DFT results

Calculations on rhenium at the Σ5 (001) twist grain boundary in body-centered cubic molybdenum (area per solute atom of 0.99 nm²) with RPBE (remark: the same calculation in r2SCAN missed its lab check) yield a solute binding energy at the most stable site relative to a substitutional site in bulk Mo, negative if bound of -0.43 eV.

With r2SCAN with half a core hole, we obtain for an O atom (neighbours Zn at 1.93 Å (which has 4 O), Zn at 2.01 Å (4 O), Zn at 2.03 Å (4 O), In at 2.11 Å (5 O)) in amorphous In-Ga-Zn oxide (In:Ga:Zn = 1:1:2) (defect-free, quenched sample 2, 1 eV broadening, energy scale calibrated to ZnO's measured peak) (remark: such values missed their lab check; a learned potential made the glass) an O K-edge onset energy (σ = 0.25 Mb) of 532.12 eV, a normalized first moment of the O K-edge XAS spectrum over 528–548 eV of 538.78 eV, an E_peak (O K-edge XAS, peak 1 of 3) of 535.2 eV, a hν at the 2nd of 3 O K-edge absorption maxima of 537.6 eV and a photon energy at the 3rd of 3 O K-edge absorption maxima of 544.7 eV.

With PBE0-D3(BJ)//ωB97X-D3(BJ), we obtain for dissociative electron attachment to gas-phase Ti(CF₃)Cl₃ producing TiCl₃⁻ and CF₃ (remark: not checked against measurements) an E_th (thermochemical, 0 K) of -0.19 eV.

With r2SCAN, we obtain for a Si dangling bond (backed by two N and one O) with added Cl near the interface of SiO2 on Si3N4 (0.7 Å into the amorphous Si3N4 from interface 2) (remark: one site in one model; shallow levels aren't counted; a lower structure may be missing) a lowest-formation-energy charge state across the whole amorphous Si₃N₄ band gap of 0.00 e.

With HSE06, we obtain for the C-B pair (C_O–B_Si) in alpha-quartz SiO₂ (#154) (charge 0, spin 1/2, about C1 symmetry, nucleus: O with 1 C at 1.38 Å and 1 Si at 1.63 Å, 1.38 Å from the atom with the most spin) an isotropic ¹⁷O hyperfine constant A_iso of -15.9 MHz, a ¹⁷O anisotropic hfi parameter (A∥ − a)/2 of -21.5 MHz, an e²qQ/h for ¹⁷O of -9.66 MHz, an asymmetry of the EFG tensor of 0.23, an integrated spin magnetization in the atom's Voronoi volume of 0.117 electrons and a s-orbital spin population in the atom's PAW sphere of 0.002 electrons.

Calculations on a free-standing 0.84 nm thick (001) film of NiSi (Pnma) (12 atomic layers, both faces Si-terminated and cut 0.59 Å above the next Ni layer, 300 K, current along [100]) with PBEsol on rescaled r2SCAN geometries (remark: not checked against measurements; a slightly lower magnetic state may exist) yield a width-normalized ballistic conductance of 5.44 G₀/nm, a G_ballistic/A of 0.505 ×10¹⁵ S/m², a Sharvin conductance per unit area relative to the bulk value of 0.773 and a conductivity ratio σ/σ_bulk assuming equal, constant relaxation times of 0.424.

Calculations on a single Al adatom on monolayer MoS2 under 1.5% of biaxial tension with PBEsol (remark: the same calculation in r2SCAN+rVV10 missed its lab check on metal adatoms) yield an energy of adsorption from the free atom (negative for stable adsorption) of -1.784 eV.

With r2SCAN, we obtain for interstitial O in amorphous In-Ga oxide (In:Ga = 1:2) (at a site where it rests at charge 0 as a peroxide ion, with O bonded to Ga at 1.95 Å, In at 2.25 Å, and O bonded to Ga at 1.97 Å, In at 2.30 Å, Fermi level at the conduction band minimum, against ½O2) (remark: a learned potential made the glass; not checked against measurements, and a related check on crystals missed; one site in one model; includes a lasting rearrangement of the glass) an E_form, charge state -2 of -1.35 eV.

Calculations on the bond scission of adsorbed HCOOH that gives CHOH* and O* on nickel (111) with rev-vdW-DF2 yield a d(O–C) at the transition state for the bond being cleaved of 1.97 angstrom, a ν‡ (magnitude of the imaginary frequency, fixed slab) of 209 cm^-1, a Bader charge on the adsorbate in the transition state (net) of -0.64 e and a ΔE_ZPE‡ for the forward reaction of -0.04 eV.

With rev-vdW-DF2, we obtain for the elementary step CHC(CH)O* + O* → CHC(C)O* + OH* on Ru(101̄5) (remark: not checked against measurements) a ΔE_rxn (species adsorbed separately) of 0.11 eV.

Calculations on the aqueous cleavage of the Si-Si bond of SiH(SiH3)F-SiH3 (a cluster model of silicon) by water (3 further explicit waters, in pure water, associative path) with ωB97M-V/C-PCM//B3LYP-D4 (remark: this method missed its lab check) yield a G(reactant complex) − G(separated reactants) at 25 °C of 17.9 kJ/mol, a ΔG_IM relative to the sum of the isolated reactants (adduct intermediate, T = 25 °C) of 82.6 kJ/mol, a G_rel of TS2 (Si–Si scission + 2 H transfers, 25 °C, zero at isolated reactants) of 102.5 kJ/mol and a relative Gibbs energy of the post-reaction complex (25 °C, separated reactants as zero) of -83.9 kJ/mol.

Calculations on a C atom (in C8H10O2Ru; bonded to 3 C and Ru; one of 2 alike) of the adsorbed product of the step Ru(dmbd)(CO)3 → Ru(dmbd)(CO)2* + CO* (dmbd = 2,3-dimethylbutadiene) on bare Co(0001) (coverage 1.19 per nm²) with r2SCAN+rVV10 (remark: the product may have lower forms) yield a shortest C-C bond distance of 1.42 angstrom, a max. C-C bond distance of 1.50 angstrom, a C-Ru bond distance of 2.21 angstrom and a z coordinate relative to the highest non-hydrogen atom of the slab without adsorbate of 4.1 angstrom.